Computed values

compound & space group & case & functional & remark & result \\
\hline
hydroxylated m-ZrO$_{2}$($\bar{1}$11), bridging OH coverage 4.5 nm⁻² & - & reaction O-H* + HfCl4 → O-HfCl3* + HCl at a full inhibitor layer of (dimethylamino)trimethylsilane (bound by SiMe3(NMe2) + H* → SiC3H9* + C2H7N; 3.0 per nm²), less one molecule per cell,, 1.33 nm² cell, gas at 10 Pa & transition-state theory on HSE06-D3(BJ)//r²SCAN+rVV10 & not checked against measurements; with estimated vibrations & log10 of the net rate per site in s⁻¹ at 150 °C, ignoring competing reactions 3.6; log10 of the net rate per site in s⁻¹ at 250 °C, ignoring competing reactions 4.1; log10 of the net rate per site in s⁻¹ at 350 °C, ignoring competing reactions 4.1 \\
cubic Y$_{2}$O$_{3}$ & Ia$\bar{3}$ & point defect Ru$_{Y}$, on the 8a site with 6 O neighbours at a mean 2.28 Å & DFT-r2SCAN & - & Bader charge on Ru for defect charge state q = -3 0.12 e; Bader charge on Ru for defect charge state q = -4 -0.36 e \\
homogeneous gas reaction SiH$_{2}$Cl$_{2}$ + SiF$_{2}$ → SiH$_{2}$ClSiClF$_{2}$ (bond insertion) & - & - & transition-state theory with Eckart tunneling on ωB97M-V//ωB97X-D3(BJ) & this method missed its lab check on rates; may be far slower at low pressure & high-pressure-limit log₁₀(reaction efficiency per collision) at 100 °C -14.6; high-pressure-limit log₁₀(reaction efficiency per collision) at 200 °C -12.6; high-pressure-limit log₁₀(reaction efficiency per collision) at 300 °C -11.3; high-pressure-limit log₁₀(reaction efficiency per collision) at 400 °C -10.3 \\
two-atom system of uncharged N and Ta in free space & - & lowest electronic state found, relative to the separate atoms & scalar-relativistic ωB97M-V & not checked against measurements & energy relative to the separated atoms at R = 0.5 Å 762.1 eV; energy relative to the separated atoms at R = 0.6 Å 419.9 eV; energy relative to the separated atoms at R = 0.7 Å 235.6 eV \\
bare Cu(111) & - & reaction [C4H9S]* + Zr(NMe2)4 → NMe2* + [C4H9S]Zr(NMe2)3 (Zr(NMe2)4 = tetrakis(dimethylamido)zirconium) at a full inhibitor layer of butanethiol (bound by BuSH → C4H9S* + ½ H2; 6.1 per nm²), less one molecule per cell,, 1.48 nm² cell & r²SCAN+rVV10 & not checked against measurements; a surface atom is drawn up, over an unknown barrier; the separated products may be too high & reaction energy from the separated reactants to the separated products 2.29 eV \\
Rh_Pd point defect in a free-standing Cairo-pentagonal PdSe$_{2}$ monolayer & - & - & r²SCAN+rVV10 & a lower bound, as the guest's own compounds aren't counted; not checked against measurements & neutral defect formation energy (Se-rich, Rh from fcc Rh) 0.25 eV; neutral defect formation energy (Pd-rich, Rh from fcc Rh) 0.75 eV \\
gas-phase ion-pair formation e⁻ + Cp → C5H4⁺ (SMILES [C]1C=CC=C1) + H⁻ + e⁻ & - & parent molecule: cyclopentadienyl radical & B2GP-PLYP-D3(BJ)//ωB97X-D3(BJ) & not checked against measurements & thermodynamic threshold energy at 0 K 12.70 eV \\
Si$_{4}$O$_{5}$N$_{2}$/Si(001) stack & - & Si atom (bonded to 3 Si at 2.38 to 2.40 Å; 3.7 Å from the defect's centre; 3.2 Å into the Si from the interface) at a Si vacancy (charge -2; 0.6 Å into the Si from the interface) in a stack & PBEsol ΔSCF on HSE06 geometries & atoms' shifts narrowly missed their lab check; one small model of the interface; atoms move off their sites; the frozen core made Si's shifts 12% too large in test molecules; not converged with the cell's size & XPS binding-energy shift of Si 2p from the same atom's defect-free value -1.10 eV; Si 2p chemical shift due to initial-state effects, relative to the same atom in the defect-free system -0.96 eV \\
P-4m2 Si$_{3}$Ge with 7.5×10²⁰ B atoms/cm³ occupying 6.25% of the Ge positions & - & ordered alloy, periodic array of neutral dopants, at the undoped r2SCAN lattice, no spin-orbit coupling & TASK on r²SCAN geometries & not checked against measurements & ε$_{v}$ − ε$_{F}$ for the undoped host with a jellium background at matched hole concentration 0.317 eV \\
C$_{2}$H$_{4}$* → CH$_{2}$CH* + H* on Rh(111) precovered with 4.0 CH/nm² & - & 1.01 nm² cell & RPBE//rev-vdW-DF2 & - & activation energy (E$_{a}$) relative to the adsorbed reactant state 0.47 eV; E$_{a}$,rev (from separately adsorbed products) 0.41 eV; ΔΔE_TS (covered − clean, each vs. gas phase) 0.12 eV \\
InGaZnO$_{4}$ (amorphous) & - & O atom (bonded to 2 In, 1 Ga and 1 Zn; 3.59 Å from the defect) at an O vacancy holding one H (charge +1; as H on metal; the missing O was bonded to 2 In and 1 Zn; nearest metals In at 2.1 Å, In at 2.1 Å, Zn at 2.3 Å, Ga at 2.9 Å and Zn at 3.1 Å) & LAK on r²SCAN geometries & such values missed their lab check; a learned potential made the glass; the structure isn't a minimum in HSE06 & ¹⁷O QCC (C_Q) -2.72 MHz \\
Cl-covered Si(110) & - & reaction GeCl2(g) + Cl* → GeCl3* (insertion in a surface bond) at a surface Si atom, 1.25 nm² cell & rev-vdW-DF2//r²SCAN+rVV10 & not checked against measurements; includes the strain of a crowded layer & adsorption energy prior to reaction, negative for binding -0.40 eV; reaction energy ΔE, separated reactants → product 0.39 eV \\
coherent epitaxial Ni film on Co(0001) & - & - & rev-vdW-DF2 & the same calculation in r2SCAN+rVV10 missed its lab check on wetting & film growth energy per atom for ML 1 with unstrained bulk metal as the reference (negative sign = wetting) -0.12 eV; differential formation energy per atom of monolayer 2 (reference: unstrained bulk metal) 0.02 eV; differential formation energy per atom of monolayer 3 (reference: unstrained bulk metal) 0.01 eV; Δγ = (E$_{ML}$/sub − E$_{sub}$ − N E$_{bulk}$)/A -0.36 J/m^2; energy per film atom to move the first monolayer from on top of the substrate to just below its top layer 0.16 eV \\
indium zinc oxide (amorphous, 1 In per 5 Zn) & - & O atom (bonded to 1 In and 3 Zn at 1.90 to 2.23 Å), defect-free, quenched sample 1 & DFT-r2SCAN & such values missed their lab check; a learned potential made the glass & ¹⁷O QCC (C_Q) -2.45 MHz; quadrupole asymmetry parameter η 0.15 \\
aqueous conversion of [RuF3(OH)2(H2O)]²⁻ (octahedral, doublet) to [RuF3(OH)2]²⁻ (square pyramidal, quartet) & - & balanced by liquid water & PBE0-D3(BJ)/SMD//B3LYP-D4 with no outer waters & not checked against measurements & standard Gibbs free energy change at 25 °C 19.9 kJ/mol \\
gas-phase reaction SiH2Br2 → SiH2Br + Br & - & - & ωB97M-V//PBE0-D3(BJ) & not checked against measurements & molar enthalpy of reaction at 298 K 380.7 kJ/mol \\
B–O bond scission via acidic hydrolysis with H$_{3}$O⁺(aq) in the BF$_{2}$–OSi(OH)$_{3}$ cluster model of borosilicate glass & - & 3 further explicit waters, etchant at 1 mol/L, associative path & ωB97M-V/SMD//B3LYP-D4 & this method missed its lab check; in ωB97M-V/SMD it lies below a neighboring minimum, so is no barrier from that side; probably too high, as the hydronium must stay beside the bond & TS2 free energy referenced to the free reactants (H-transfer step, T = 25 °C) 8.0 kJ/mol \\
bare NiSi(010), in the setting Pnma, whose b is the shortest axis & - & surface Ni atom (bonded to H and 4 Si, and to Si of the adsorbate; 0.2 Å above the adsorbate-free surface's top heavy atom; one of 2 alike) beside intact adsorbed trisilylamine, coverage 0.89 per nm² & RPBE ΔSCF on r²SCAN+rVV10 geometries & its lab check passed, but had no case like this; the thin slab distorts; the surface is metastable, as it has a lower form; partly dissociated, with a bond stretched by over 18%; its calibration, in a metal, may not carry over; at best metastable, as a reacted form is lower & Ni 2p3/2 binding energy (referenced to the Fermi level, calibrated to one measured line) 853.69 eV \\
aqueous oxidation of the Si-Si bond of Si(OH)-Si across the dimer of a nine-atom cage cut from Si(100) and capped with H (a cluster model of silicon) by H2O2 & - & 3 further explicit waters, etchant at 1 mol/L, multistep oxidation & LC-ωPBE-D3(BJ)/SMD//B3LYP-D4 & this method missed its lab check & Gibbs free energy barrier at 25 °C (largest rise from the reactants or any preceding minimum) 109.7 kJ/mol; log10(k$_{Eyring}$/s⁻¹) per bond at 25 °C with 1 mol/L etchant -6.4 \\
Σ41 (540)[001] symmetric tilt grain boundary in bcc Mo & - & - & r²SCAN + Landauer transport & this method missed its lab check & areal resistance 0.514 fΩ m²; 1 − T̄ (T̄ = mean electron transmission probability) 37.6 %; G/A (Landauer) 0.7311 ×10¹⁵ S/m² \\
β-Si$_{3}$N$_{4}$ & - & point defect N$_{Si}$, net spin 1 μB at charge 0 and 0 μB at charge -1, in a metastable form at charge -1 & DFT-HSE06 & such energies were too low in their lab check & vertical emission energy for recombination of a conduction band electron with the defect in charge state 0 2.76 eV; vertical absorption energy for exciting an electron from the defect at charge -1 to the conduction band 4.15 eV; vertical emission energy for radiative hole capture at charge state -1 1.62 eV; vertical optical transition energy for hole ionization at q = 0 3.00 eV \\
aluminum and niobium co-doped HfO$_{2}$, monoclinic P21/c polymorph, 6.25% and 6.25% of cation sites respectively & - & clamped to the polar phase's (001) plane at +2% biaxial strain, in its own lowest orientation, one quasi-random Hf28Al2Nb2O64 cell & r²SCAN+rVV10 & - & unit-cell volume per cation site 33.98 Å³; average biaxial film stress σ$_{f}$ (compressive negative) 0.7 GPa \\
Si-terminated hexagonal MoSi$_{2}$(10$\bar{1}$1) with adsorbed SiBrCl$_{2}$ & - & - & optB88-vdW//rev-vdW-DF2 & the same calculation in rev-vdW-DF2 missed its lab check & formation energy with HCl(g), SiH$_{4}$(g), HBr(g) and H$_{2}$(g) as reference species -3.23 eV \\
SiCl$_{3}$ adsorbed on the O-precovered (7.7 nm⁻²), Co/Si-terminated CoSi(100) surface & - & 1.17 nm² cell & RPBE//rev-vdW-DF2 & the same calculation in rev-vdW-DF2 missed its lab check on clean surfaces; the surface itself rearranges; the layer rearranges into a lower form than its reference; the layer has a lower arrangement that the search missed & energy of formation from HCl(g), SiH$_{4}$(g) and H$_{2}$(g) -2.75 eV; adsorption energy penalty vs. the clean surface (positive = weaker binding) -0.08 eV \\